Calculated properties

According to r2SCAN+rVV10, C14H18Ag2Br4N2 (P21/c) has a formation energy per atom of -0.15 eV per atom.